DFT results

r²SCAN run on Cu2Al3 in P-3m1, +1% [11-20] uniaxial strain finished: density of states within about 0.2 eV of the Fermi level = 0.212 states/eV per atom, energy relative to the unstrained cell = 0.773 meV/atom, uniaxial stress, positive in tension = 1.668 GPa
optB86b-vdW run on Cd2Sn2ZnSe5 in R3m (remark: doubtful: it includes the strain energy of another functional's geometry) finished: formation energy = -0.4 eV per atom